V(OH)Cl·2H2O in Cm; r2SCAN+rVV10; density 2.45 g cm⁻³; cohesion energy 3.91 eV per atom
C2 La2 N4 O1 in C2/c; r2SCAN; density 4.94 g cm⁻³; energy above the lowest-energy combination of other phases 53 meV atom⁻¹; cohesion energy 6.43 eV per atom
Ni8 O17 Rb9 in P1; r2SCAN+U; density 3.78 g cm⁻³; energy above the lowest-energy combination of other phases 52 meV atom⁻¹
CaUH5 in P4/mmm; r2SCAN; density 6.28 g cm⁻³; energy above the lowest-energy combination of other phases 30 meV atom⁻¹; cohesion energy 3.28 eV per atom; DOS(E_F) 0.28 per eV per atom
Rh4PbAs3 in Imm2; r2SCAN; density 10.40 g cm⁻³; energy above the lowest-energy combination of other phases 12 meV atom⁻¹; cohesion energy 4.61 eV per atom; DOS(E_F) 0.38 per eV per atom
Pt3 Tc1 in Pm-3m; r2SCAN; density 18.49 g cm⁻³; cohesion energy 5.87 eV per atom; DOS(E_F) 0.87 per eV per atom
Ba2 Ca1 Ga1 I1 Te4 in Cmc21; r2SCAN; density 5.08 g cm⁻³; energy above the lowest-energy combination of other phases 30 meV atom⁻¹; cohesion energy 3.73 eV per atom
Cu in Fm-3m; r2SCAN; density 9.22 g cm⁻³; energy above the lowest-energy combination of other phases 0 meV atom⁻¹; cohesion energy 3.89 eV per atom; DOS(E_F) 0.285 per eV per atom [expt.: density = 8900 kg/m³ (300 K), cohesive energy = 3.5 eV per atom (0 K)]
La1 O6 Si1 Ta1 in C2221; PBE; density 5.72 g cm⁻³; energy above the lowest-energy combination of other phases 42 meV atom⁻¹; cohesion energy 7.01 eV per atom
lithium aluminate in C2/m; r2SCAN; density 3.52 g cm⁻³; energy above the lowest-energy combination of other phases 22 meV atom⁻¹; cohesion energy 5.66 eV per atom [expt.: LiAlO2 (γ, P41212): density = 2.55 g/cm³]
C2 Cs2 Pt1 in P-3m1; r2SCAN; density 5.51 g cm⁻³; cohesion energy 4.63 eV per atom
orthorhombic LaTiO3 in Pnma, no spin; PBE; density 6.24 g cm⁻³; cohesion energy 6.98 eV per atom; DOS(E_F) 0.48 per eV per atom
rhenium tetrafluoride in C2/m; r2SCAN; density 5.88 g cm⁻³; energy above the lowest-energy combination of other phases 52 meV atom⁻¹; cohesion energy 4.37 eV per atom [expt.: ReF4 (tetragonal): density = 7.49 g/cm³ (298 K)]
BeMn3O4 in P-43m; r2SCAN; density 4.52 g cm⁻³; energy above the lowest-energy combination of other phases 61 meV atom⁻¹; cohesion energy 5.22 eV per atom
Ni1 Pt1 Y2 in Pmc21; r2SCAN; density 8.46 g cm⁻³; energy above the lowest-energy combination of other phases -6 meV atom⁻¹; cohesion energy 5.51 eV per atom; DOS(E_F) 0.67 per eV per atom
YbBr2 in P42/mnm; r2SCAN; density 5.49 g cm⁻³; energy above the lowest-energy combination of other phases 19 meV atom⁻¹; cohesion energy 3.74 eV per atom
selenium dioxide in Cccm; r2SCAN+rVV10; density 3.54 g cm⁻³; energy above the lowest-energy combination of other phases 46 meV atom⁻¹; cohesion energy 3.51 eV per atom [expt.: SeO2 (downeyite, P42/mbc): density = 4.161 g/cm³ (X-ray)]
Br1 C1 Gd1 in C2/m; r2SCAN+rVV10; density 6.25 g cm⁻³; energy above the lowest-energy combination of other phases -25 meV atom⁻¹; cohesion energy 5.76 eV per atom; DOS(E_F) 0.28 per eV per atom
lanthanum yttrium sulfide in Pnma; r2SCAN+rVV10; density 4.64 g cm⁻³; energy above the lowest-energy combination of other phases -1 meV atom⁻¹; cohesion energy 6.06 eV per atom
BaAu2Zn3 in Cmcm; r2SCAN; density 9.69 g cm⁻³; cohesion energy 2.71 eV per atom; DOS(E_F) 0.41 per eV per atom
boron oxide in Pc; r2SCAN; density 1.92 g cm⁻³; energy above the lowest-energy combination of other phases 27 meV atom⁻¹; cohesion energy 6.70 eV per atom [expt.: B2O3 (amorphous): density = 1.844 g/cm³ (291 to 298 K); B2O3 (phase not stated): cohesive energy = 6.467 eV per atom (heats of formation)]
Au1 Cl6 Ga1 Rb2 in Fm-3m; r2SCAN+rVV10; density 4.22 g cm⁻³; energy above the lowest-energy combination of other phases 124 meV atom⁻¹; cohesion energy 3.14 eV per atom
LaAuS in Pnma; PBE; density 7.41 g cm⁻³; cohesion energy 4.86 eV per atom
Al1 F6 In2 Na1 in Fm-3m; PBEsol; density 4.59 g cm⁻³